DFT results

With HSE06, we obtain for a fluorine atom occupying an oxygen lattice site complexed with a strontium atom occupying a hafnium lattice site in monoclinic HfO₂ (most stable geometry for each charge state) (remark: not checked against measurements) a lowest diagonal component of the elastic dipole tensor in its principal axes, for charge state -1 and a Fermi level at the valence band edge (positive if it swells the crystal) of 12.4 eV, a middle eigenvalue of the elastic dipole tensor, charge state -1, E_F at the valence band maximum (positive for lattice expansion) of 16.3 eV and a largest principal value of the elastic dipole tensor in charge state -1 with the Fermi level at the VBM (positive for lattice expansion) of 24.1 eV.

With DD-r2SCAN, we obtain for a silicon vacancy in sinoite (Si₂N₂O) (most stable geometry for each charge state) (remark: not checked against measurements) an algebraically smallest eigenvalue of P_ij, the elastic dipole tensor, in the 0 charge state (positive if the crystal expands) of -29.1 eV, an intermediate eigenvalue of the elastic dipole tensor in charge state 0 (positive for lattice expansion) of -5.2 eV and a largest eigenvalue of the defect force-dipole tensor at charge 0 (positive when the defect expands the lattice) of 10.1 eV.

With DD-r2SCAN, we obtain for an aluminum atom occupying a silicon lattice site complexed with a hydrogen interstitial defect in ZrSiO₄ (space group I4₁/amd) (most stable geometry for each charge state) (remark: the supercell may bias an open shell's anisotropy; not checked against measurements) a lowest diagonal component of the elastic dipole tensor in its principal axes, for charge state +1 and a Fermi level at the valence band edge (positive if it swells the crystal) of 6.8 eV, a middle eigenvalue of the elastic dipole tensor, charge state +1, E_F at the valence band maximum (positive for lattice expansion) of 8.5 eV and a largest principal value of the elastic dipole tensor in charge state +1 with the Fermi level at the VBM (positive for lattice expansion) of 14.3 eV.

With r2SCAN, we obtain for a lithium atom occupying an aluminum lattice site complexed with a silicon atom occupying an aluminum lattice site in AlN (most stable geometry for each charge state) (remark: not checked against measurements) an algebraically smallest eigenvalue of P_ij, the elastic dipole tensor, in the 0 charge state (positive if the crystal expands) of -4.4 eV, an intermediate eigenvalue of the elastic dipole tensor in charge state 0 (positive for lattice expansion) of 0.3 eV and a largest eigenvalue of the defect force-dipole tensor at charge 0 (positive when the defect expands the lattice) of 2.1 eV.

With HSE06, we obtain for a germanium atom occupying a tin lattice site complexed with a tin vacancy in cassiterite (SnO₂) (in the lowest-energy configuration along its migration path) (remark: depends on the cell's size; a rival form or path lies close; not checked against measurements) a lowest diagonal component of the elastic dipole tensor in its principal axes, for charge state -4 and a Fermi level at the valence band edge (positive if it swells the crystal) of 2.7 eV, a middle eigenvalue of the elastic dipole tensor, charge state -4, E_F at the valence band maximum (positive for lattice expansion) of 3.3 eV and a largest principal value of the elastic dipole tensor in charge state -4 with the Fermi level at the VBM (positive for lattice expansion) of 4.3 eV.

With DD-r2SCAN, we obtain for C on Al's site next to Mg on Al's site in α-Al2O3 (space group R-3c) (in its lowest form at each charge) (remark: the supercell may bias an open shell's anisotropy; not checked against measurements) a lowest diagonal component of the elastic dipole tensor in its principal axes, for charge state -1 and a Fermi level at the valence band edge (positive if it swells the crystal) of 2.9 eV, a middle eigenvalue of the elastic dipole tensor, charge state -1, E_F at the valence band maximum (positive for lattice expansion) of 5.6 eV and a largest principal value of the elastic dipole tensor in charge state -1 with the Fermi level at the VBM (positive for lattice expansion) of 9.6 eV.

Calculations on a ruthenium atom occupying a gallium lattice site in GaP (most stable geometry for each charge state) with DD-r2SCAN (remark: not checked against measurements) yield an algebraically smallest eigenvalue of P_ij, the elastic dipole tensor, in the 0 charge state (positive if the crystal expands) of -4.7 eV, an intermediate eigenvalue of the elastic dipole tensor in charge state 0 (positive for lattice expansion) of -4.3 eV and a largest eigenvalue of the defect force-dipole tensor at charge 0 (positive when the defect expands the lattice) of 2.1 eV.

With HSE06, we obtain for a vanadium interstitial defect in CaF₂ (space group Fm-3m) (in the lowest-energy configuration along its migration path) (remark: depends on the cell's size; the supercell may bias an open shell's anisotropy; not checked against measurements) a lowest diagonal component of the elastic dipole tensor in its principal axes, for charge state +2 and a Fermi level at the valence band edge (positive if it swells the crystal) of 8.9 eV, a middle eigenvalue of the elastic dipole tensor, charge state +2, E_F at the valence band maximum (positive for lattice expansion) of 8.9 eV and a largest principal value of the elastic dipole tensor in charge state +2 with the Fermi level at the VBM (positive for lattice expansion) of 16.7 eV.

With r2SCAN, we obtain for an arsenic atom occupying a germanium lattice site complexed with an antimony atom occupying a germanium lattice site in tetragonal GeO₂ (most stable geometry for each charge state) (remark: the pair may not be bound; not checked against measurements) a lowest diagonal component of the elastic dipole tensor in its principal axes, for charge state +2 and a Fermi level at the valence band edge (positive if it swells the crystal) of 7.4 eV, a middle eigenvalue of the elastic dipole tensor, charge state +2, E_F at the valence band maximum (positive for lattice expansion) of 12.5 eV and a largest principal value of the elastic dipole tensor in charge state +2 with the Fermi level at the VBM (positive for lattice expansion) of 12.6 eV.

Calculations on Zn on Ga's site next to Zn on Ga's site in β-Ga2O3 (space group C2/m) (in its lowest form at each charge) with r2SCAN (remark: the supercell may bias an open shell's anisotropy; not checked against measurements) yield a lowest diagonal component of the elastic dipole tensor in its principal axes, for charge state -1 and a Fermi level at the valence band edge (positive if it swells the crystal) of 5.2 eV, a middle eigenvalue of the elastic dipole tensor, charge state -1, E_F at the valence band maximum (positive for lattice expansion) of 5.4 eV and a largest principal value of the elastic dipole tensor in charge state -1 with the Fermi level at the VBM (positive for lattice expansion) of 8.4 eV.

Calculations on a chlorine atom occupying a carbon lattice site complexed with a scandium atom occupying a silicon lattice site in 4H-SiC (most stable geometry for each charge state) with HSE06 (remark: not checked against measurements) yield a lowest diagonal component of the elastic dipole tensor in its principal axes, for charge state +2 and a Fermi level at the valence band edge (positive if it swells the crystal) of 7.3 eV, a middle eigenvalue of the elastic dipole tensor, charge state +2, E_F at the valence band maximum (positive for lattice expansion) of 36.3 eV and a largest principal value of the elastic dipole tensor in charge state +2 with the Fermi level at the VBM (positive for lattice expansion) of 36.3 eV.

With HSE06, we obtain for an aluminum atom occupying a magnesium lattice site complexed with a sodium atom occupying a magnesium lattice site in MgO (most stable geometry for each charge state) (remark: not checked against measurements) an algebraically smallest eigenvalue of P_ij, the elastic dipole tensor, in the 0 charge state (positive if the crystal expands) of -0.6 eV, an intermediate eigenvalue of the elastic dipole tensor in charge state 0 (positive for lattice expansion) of 0.9 eV and a largest eigenvalue of the defect force-dipole tensor at charge 0 (positive when the defect expands the lattice) of 1.6 eV.

With r2SCAN, we obtain for a vanadium atom occupying an yttrium lattice site in cubic Y₂O₃ (most stable geometry for each charge state) (remark: the supercell may bias an open shell's anisotropy; not checked against measurements) an algebraically smallest eigenvalue of P_ij, the elastic dipole tensor, in the 0 charge state (positive if the crystal expands) of -13.7 eV, an intermediate eigenvalue of the elastic dipole tensor in charge state 0 (positive for lattice expansion) of -11.1 eV and a largest eigenvalue of the defect force-dipole tensor at charge 0 (positive when the defect expands the lattice) of -9.4 eV.

With HSE06, we obtain for substitutional platinum complexed with a sodium interstitial defect in Si (most stable geometry for each charge state) (remark: the spin is unsure) a lowest diagonal component of the elastic dipole tensor in its principal axes, for charge state -1 and a Fermi level at the valence band edge (positive if it swells the crystal) of -2.0 eV, a middle eigenvalue of the elastic dipole tensor, charge state -1, E_F at the valence band maximum (positive for lattice expansion) of 11.6 eV and a largest principal value of the elastic dipole tensor in charge state -1 with the Fermi level at the VBM (positive for lattice expansion) of 12.8 eV.

Calculations on gallium on the arsenic site complexed with a nitrogen atom occupying an arsenic lattice site in GaAs (most stable geometry for each charge state) with r2SCAN yield a lowest diagonal component of the elastic dipole tensor in its principal axes, for charge state -1 and a Fermi level at the valence band edge (positive if it swells the crystal) of -13.8 eV, a middle eigenvalue of the elastic dipole tensor, charge state -1, E_F at the valence band maximum (positive for lattice expansion) of -10.8 eV and a largest principal value of the elastic dipole tensor in charge state -1 with the Fermi level at the VBM (positive for lattice expansion) of -9.8 eV.

With r2SCAN, we obtain for a chlorine atom occupying a tellurium lattice site complexed with a cadmium vacancy in CdTe (most stable geometry for each charge state) (remark: not checked against measurements) a lowest diagonal component of the elastic dipole tensor in its principal axes, for charge state -1 and a Fermi level at the valence band edge (positive if it swells the crystal) of -8.8 eV, a middle eigenvalue of the elastic dipole tensor, charge state -1, E_F at the valence band maximum (positive for lattice expansion) of -8.8 eV and a largest principal value of the elastic dipole tensor in charge state -1 with the Fermi level at the VBM (positive for lattice expansion) of -6.4 eV.

Calculations on a tungsten atom occupying an indium lattice site complexed with interstitial oxygen in bixbyite In₂O₃ (most stable geometry for each charge state) with DD-r2SCAN (remark: not checked against measurements) yield a lowest diagonal component of the elastic dipole tensor in its principal axes, for charge state +3 and a Fermi level at the valence band edge (positive if it swells the crystal) of 4.6 eV, a middle eigenvalue of the elastic dipole tensor, charge state +3, E_F at the valence band maximum (positive for lattice expansion) of 8.4 eV and a largest principal value of the elastic dipole tensor in charge state +3 with the Fermi level at the VBM (positive for lattice expansion) of 11.2 eV.

Calculations on a fluorine atom occupying an oxygen lattice site complexed with a beryllium vacancy in wurtzite BeO (most stable geometry for each charge state) with HSE06 (remark: the spin is unsure; not checked against measurements) yield a lowest diagonal component of the elastic dipole tensor in its principal axes, for charge state +1 and a Fermi level at the valence band edge (positive if it swells the crystal) of 0.7 eV, a middle eigenvalue of the elastic dipole tensor, charge state +1, E_F at the valence band maximum (positive for lattice expansion) of 3.5 eV and a largest principal value of the elastic dipole tensor in charge state +1 with the Fermi level at the VBM (positive for lattice expansion) of 7.9 eV.

Calculations on a chlorine atom occupying an oxygen lattice site complexed with a chlorine atom occupying an oxygen lattice site in cuprite (Cu₂O) (most stable geometry for each charge state) with DD-r2SCAN (remark: the supercell may bias an open shell's anisotropy; not checked against measurements) yield a lowest diagonal component of the elastic dipole tensor in its principal axes, for charge state +1 and a Fermi level at the valence band edge (positive if it swells the crystal) of 5.0 eV, a middle eigenvalue of the elastic dipole tensor, charge state +1, E_F at the valence band maximum (positive for lattice expansion) of 8.3 eV and a largest principal value of the elastic dipole tensor in charge state +1 with the Fermi level at the VBM (positive for lattice expansion) of 12.7 eV.

Calculations on a scandium atom occupying a gallium lattice site complexed with a fluorine interstitial defect in GaN (most stable geometry for each charge state) with r2SCAN (remark: not checked against measurements) yield a lowest diagonal component of the elastic dipole tensor in its principal axes, for charge state -1 and a Fermi level at the valence band edge (positive if it swells the crystal) of 15.9 eV, a middle eigenvalue of the elastic dipole tensor, charge state -1, E_F at the valence band maximum (positive for lattice expansion) of 16.7 eV and a largest principal value of the elastic dipole tensor in charge state -1 with the Fermi level at the VBM (positive for lattice expansion) of 16.8 eV.

With r2SCAN, we obtain for an arsenic interstitial defect in rhombohedral LaAlO₃ (space group R-3c) (in the lowest-energy configuration along its migration path) (remark: rough, as the host's stress is far from linear; not checked against measurements) a lowest diagonal component of the elastic dipole tensor in its principal axes, for charge state +3 and a Fermi level at the valence band edge (positive if it swells the crystal) of 23.4 eV, a middle eigenvalue of the elastic dipole tensor, charge state +3, E_F at the valence band maximum (positive for lattice expansion) of 24.3 eV and a largest principal value of the elastic dipole tensor in charge state +3 with the Fermi level at the VBM (positive for lattice expansion) of 50.5 eV.

Calculations on an arsenic atom occupying a silicon lattice site complexed with a sulfur atom occupying an oxygen lattice site in alpha-quartz SiO₂ (space group P3₂21) (most stable geometry for each charge state) with r2SCAN (remark: not checked against measurements) yield a lowest diagonal component of the elastic dipole tensor in its principal axes, for charge state +1 and a Fermi level at the valence band edge (positive if it swells the crystal) of 0.3 eV, a middle eigenvalue of the elastic dipole tensor, charge state +1, E_F at the valence band maximum (positive for lattice expansion) of 2.4 eV and a largest principal value of the elastic dipole tensor in charge state +1 with the Fermi level at the VBM (positive for lattice expansion) of 8.8 eV.

Calculations on a zinc divacancy in ZnTe (most stable geometry for each charge state) with DD-r2SCAN (remark: not checked against measurements) yield a lowest diagonal component of the elastic dipole tensor in its principal axes, for charge state -2 and a Fermi level at the valence band edge (positive if it swells the crystal) of -11.3 eV, a middle eigenvalue of the elastic dipole tensor, charge state -2, E_F at the valence band maximum (positive for lattice expansion) of -4.0 eV and a largest principal value of the elastic dipole tensor in charge state -2 with the Fermi level at the VBM (positive for lattice expansion) of -3.1 eV.

With r2SCAN, we obtain for a titanium atom occupying a silicon lattice site complexed with a nitrogen vacancy in beta-Si₃N₄ (space group P6₃/m) (most stable geometry for each charge state) (remark: not checked against measurements) a lowest diagonal component of the elastic dipole tensor in its principal axes, for charge state -1 and a Fermi level at the valence band edge (positive if it swells the crystal) of 0.4 eV, a middle eigenvalue of the elastic dipole tensor, charge state -1, E_F at the valence band maximum (positive for lattice expansion) of 6.6 eV and a largest principal value of the elastic dipole tensor in charge state -1 with the Fermi level at the VBM (positive for lattice expansion) of 10.2 eV.

Calculations on a hafnium atom occupying a lanthanum lattice site complexed with a hydrogen interstitial defect in A-La₂O₃ (most stable geometry for each charge state) with HSE06 (remark: not checked against measurements) yield a lowest diagonal component of the elastic dipole tensor in its principal axes, for charge state +2 and a Fermi level at the valence band edge (positive if it swells the crystal) of -3.3 eV, a middle eigenvalue of the elastic dipole tensor, charge state +2, E_F at the valence band maximum (positive for lattice expansion) of 0.5 eV and a largest principal value of the elastic dipole tensor in charge state +2 with the Fermi level at the VBM (positive for lattice expansion) of 5.3 eV.

With DD-r2SCAN, we obtain for Al on Sc's site next to interstitial H in cubic Sc2O3 (space group Ia-3) (in its lowest form at each charge) (remark: not checked against measurements) a lowest diagonal component of the elastic dipole tensor in its principal axes, for charge state +1 and a Fermi level at the valence band edge (positive if it swells the crystal) of -9.6 eV, a middle eigenvalue of the elastic dipole tensor, charge state +1, E_F at the valence band maximum (positive for lattice expansion) of -7.6 eV and a largest principal value of the elastic dipole tensor in charge state +1 with the Fermi level at the VBM (positive for lattice expansion) of -4.3 eV.

Calculations on Mg on B's site in BN (space group F-43m) (in its lowest form at each charge) with r2SCAN (remark: not checked against measurements) yield a lowest diagonal component of the elastic dipole tensor in its principal axes, for charge state +1 and a Fermi level at the valence band edge (positive if it swells the crystal) of 22.8 eV, a middle eigenvalue of the elastic dipole tensor, charge state +1, E_F at the valence band maximum (positive for lattice expansion) of 23.1 eV and a largest principal value of the elastic dipole tensor in charge state +1 with the Fermi level at the VBM (positive for lattice expansion) of 27.7 eV.

With HSE06, we obtain for an aluminum atom occupying a zinc lattice site complexed with a nitrogen atom occupying an oxygen lattice site in ZnO (most stable geometry for each charge state) (remark: not checked against measurements) an algebraically smallest eigenvalue of P_ij, the elastic dipole tensor, in the 0 charge state (positive if the crystal expands) of -3.4 eV, an intermediate eigenvalue of the elastic dipole tensor in charge state 0 (positive for lattice expansion) of -3.2 eV and a largest eigenvalue of the defect force-dipole tensor at charge 0 (positive when the defect expands the lattice) of -3.0 eV.

Calculations on a nitrogen atom occupying an oxygen lattice site complexed with a scandium atom occupying a hafnium lattice site in HfZrO₄ (space group Pc) (alloy with ordered site occupancies, energetically preferred defect structure taken separately for each charge) with HSE06 (remark: not checked against measurements) yield an algebraically smallest eigenvalue of P_ij, the elastic dipole tensor, in the 0 charge state (positive if the crystal expands) of -1.6 eV, an intermediate eigenvalue of the elastic dipole tensor in charge state 0 (positive for lattice expansion) of 9.2 eV and a largest eigenvalue of the defect force-dipole tensor at charge 0 (positive when the defect expands the lattice) of 10.7 eV.